compound & symmetry & system & theory & remark & result & measured \\
\hline
In4SbTe3 & I4/mmm & - & PET-MAD-S 1.6 (machine-learned potential) & - & formation energy from the elements -0.34 eV per atom & - \\
Si$_{2}$Se & - & neutral point defect Si$_{\mathrm{Se}}$ in a sheet, 24 atoms/cell & BLYP & - & ionisation energy 4.69 eV & - \\
KAuTe$_{2}$ (100) & #127 & 4.0 Å thick & DFT-LDA & doubtful: it includes the strain energy of another functional's geometry & E$_{surf}$ 0.23 J m-2 & - \\
PtSi$_{2}$ & #58 & point defect Ga$_{\mathrm{Si}}$, site fraction 1/16 & r2SCAN-L & - & density of states N(E) averaged over approximately E$_{F}$ ± 0.4 eV 0.362 states/eV per atom & - \\
TaIr & #141 & point defect Nb$_{\mathrm{Ta}}$, site fraction 1/18 & optB86b-vdW & doubtful: it includes the strain energy of another functional's geometry & ΔE$_{sub}$ 0.10 eV & - \\
YScPt (10$\bar{1}$0) & #189 & 18.3 Å thick & r2SCAN+SOC & - & work function φ 2.84 eV & - \\
LiGaSi$_{2}$O$_{6}$ clinopyroxene & #15 & point defect Bi$_{\mathrm{Si}}$, site fraction 1/8 & HSEsol & - & calculated largest energy gap near the Fermi level 2.897 eV; calculated energy separation between the highest filled and lowest empty states 1.490 eV; total magnetic moment per cell 1 μ_B; largest single-site spin moment (m$_{max}$) 0.265 μ_B & - \\
Cs$_{2}$ThCl$_{6}$ (111) & #225 & 12.3 Å thick & r2SCAN meta-GGA & - & calculated direct band gap 5.361 eV & - \\
Y5Sn3 & P63/mcm & - & BEEF-vdW & - & density of states N(E) averaged over approximately E$_{F}$ ± 0.4 eV 0.704 states/eV per atom & - \\
NbV$_{2}$W$_{9}$ & #71 & - & DFT (PBEsol) & - & K$_{0}$ 291 GPa & - \\
hexagonal zinc selenide & - & point defect Ta$_{\mathrm{Zn}}$, x_Ta = 6.25% & DFT-LDA & - & total magnetic moment per cell 2.926 μ_B; largest single-site spin moment (m$_{max}$) 2.060 μ_B & - \\
BaGa$_{2}$Al$_{4}$ (110) & #65 & 8.6 Å thick & DFT-LDA & - & E$_{surf}$ 0.83 J m-2 & - \\
zinc-blende BeSe & F-43m & I substituting for Se, 12.5% I & HSE06 hybrid DFT & - & calculated largest energy gap near the Fermi level 2.208 eV; calculated energy separation between the highest filled and lowest empty states 0.000 eV & undoped BeSe (F-43m): band gap = 4.0 eV \\
TaMoN & #129 & - & rMS-RPBEl & - & density of states N(E) averaged over approximately E$_{F}$ ± 0.4 eV 0.268 states/eV per atom & - \\
CoIn8 & P31m & - & v2-sregTM & - & density of states N(E) averaged over approximately E$_{F}$ ± 0.4 eV 0.503 states/eV per atom & - \\
InCuGa$_{2}$O$_{4}$ & #2 & point defect N$_{\mathrm{O}}$ (site 2 of 4), site fraction 1/16 & DFT (PBEsol) & doubtful: it relaxed to a cell whose proportions differ from the given one's by over 8% & density of states N(E) averaged over approximately E$_{F}$ ± 0.4 eV 0.123 states/eV per atom & - \\